PdPb2 (space group I4/mcm), (101) surface, 8.9 Å film / PBEsol / surface energy: 0.65 J/m2
tetragonal Cr₂In (space group I4/mmm, tetragonal), (110) face, 8.5 Å thick film / LDA (remark: doubtful: it includes the strain energy of another functional's geometry) / surface energy: 1.76 J/m2
titanium(IV) oxide(B), (001) face, 12.5 Å thick film / LAK (remark: doubtful: it includes the strain energy of another functional's geometry) / surface energy: 0.62 J/m2; vs expt.: TiO2 (rutile, P42/mnm): mean surface energy = 2.2 J/m² (anhydrous surface)
monoclinic InAlO₃ (space group C2/m, monoclinic), (001) face, 5.9 Å thick film / MACE-MPA-0 (machine-learned potential) / surface energy: 1.12 J/m2
beta-trisilicon tetranitride (space group P6₃/m, hexagonal), (0001) face, 7.3 Å thick film / LDA (remark: doubtful: it includes the strain energy of another functional's geometry) / surface energy: 3.06 J/m2; vs expt.: Si3N4 (phase not stated): mean surface energy = 1.8 J/m² (clean powder)
CdHgS2 (space group P3m1), (11-20) surface, 8.3 Å film / MACE-MPA-0 (machine-learned potential) / surface energy: 0.20 J/m2
trigonal CaGe₂ (calcium digermanide) (space group P-3m1, trigonal), (11-20) face, 10.1 Å thick film / PBE / surface energy: 0.66 J/m2
rhombohedral ZrVWC₂ (space group R3m, rhombohedral), (11-20) face, 7.7 Å thick film / PBEsol / surface energy: 3.10 J/m2
monoclinic HfTiGe₂Si₂ (space group C2, monoclinic), (100) face, 8.8 Å thick film / PBE / surface energy: 1.47 J/m2
hexagonal MnPdGe (space group P-62m, hexagonal), (10-10) face, 10.1 Å thick film / PBEsol / surface energy: 1.60 J/m2
B1 scandium(III) nitride, (001) face, 17.9 Å thick film / LDA (remark: doubtful: it includes the strain energy of another functional's geometry) / surface energy: 1.53 J/m2
tetragonal RuNi (space group P4/mmm, tetragonal), (101) face, 4.2 Å thick film / BLYP (remark: doubtful: it includes the strain energy of another functional's geometry) / surface energy: 1.52 J/m2
Hf2V2CN3 (space group C2/m), (010) surface, 7.7 Å film / PET-MAD-S 1.6 (machine-learned potential) / surface energy: 2.88 J/m2
ZrTiGe2Si2 (space group F222), (110) surface, 11.0 Å film / r2SCAN / surface energy: 1.81 J/m2
α-elemental tantalum, (110) face, 11.6 Å thick film / MACE-MPA-0 (machine-learned potential) / surface energy: 2.21 J/m2; vs expt.: Ta (bcc, Im-3m): mean surface energy = 2.9 J/m² (value for 0 K)
B-phase vanadium(IV) oxide, (001) face, 6.2 Å thick film / revPBE (remark: doubtful: it includes the strain energy of another functional's geometry) / surface energy: 0.35 J/m2
monoclinic Sc₂O₃ (scandium sesquioxide) (space group C2/m, monoclinic), (100) face, 16.9 Å thick film / PW91 (remark: doubtful: it includes the strain energy of another functional's geometry) / surface energy: 0.95 J/m2
In2B (space group Pnnm), (001) surface, 7.6 Å film / PBE / surface energy: 0.64 J/m2
trigonal In₂AlP₃ (space group P3m1, trigonal), (11-20) face, 8.2 Å thick film / PBEsol+D3 (remark: doubtful: it includes the strain energy of another functional's geometry) / surface energy: 0.88 J/m2
orthorhombic Li₂AgSb (space group Cmcm, orthorhombic), (100) face, 4.0 Å thick film / PBE+D3(BJ) (remark: doubtful: it includes the strain energy of another functional's geometry) / surface energy: 0.73 J/m2
monoclinic HfCoNiSi₂ (space group C2/m, monoclinic), (010) face, 7.4 Å thick film / r2SCAN / surface energy: 2.59 J/m2
AuAg3 (space group C2/m), (001) surface, 9.8 Å film / MACE-MPA-0 (machine-learned potential) / surface energy: 0.78 J/m2
TaNb2C3 (space group Immm), (001) surface, 14.3 Å film / PBE / surface energy: 2.98 J/m2
rhombohedral GeS (germanium(II) sulfide) (space group R3m, rhombohedral), (11-20) face, 15.0 Å thick film / PBE (remark: doubtful: the cells may differ in a second way, such as a distortion that only some of them made, so their differences needn't come from the stated change) / surface energy: 0.27 J/m2
tetragonal AgFeAs (space group P4/nmm, tetragonal), (001) face, 12.2 Å thick film / SevenNet-l3i5 (machine-learned potential) / surface energy: 0.36 J/m2
tetragonal Hf₃TiC₂N₂ (space group P4mm, tetragonal), (110) face, 4.5 Å thick film / PET-OMAD-S (machine-learned potential) / surface energy: 1.62 J/m2
tetragonal Hf₂CN (space group P4/mmm, tetragonal), (110) face, 9.1 Å thick film / rev-vdW-DF2 / surface energy: 1.95 J/m2
trigonal Si₂CGe (space group P3m1, trigonal), (11-20) face, 5.2 Å thick film / PET-OMat-S (machine-learned potential) / surface energy: 0.65 J/m2
monoclinic BiSb₃Se₃Te₃ (space group Cm, monoclinic), (010) face, 6.3 Å thick film / PET-OMat-S (machine-learned potential) / surface energy: 0.35 J/m2
orthorhombic NbPt₂ (space group Immm, orthorhombic), (010) face, 6.0 Å thick film / MACE-MPA-0 (machine-learned potential) / surface energy: 2.58 J/m2
monoclinic Sr₄CuCoN₄ (space group C2/m, monoclinic), (100) face, 18.6 Å thick film / r2SCAN / surface energy: 0.71 J/m2
cubic Li₂AuGa (space group F-43m, cubic), (110) face, 8.7 Å thick film / PBEsol / surface energy: 0.91 J/m2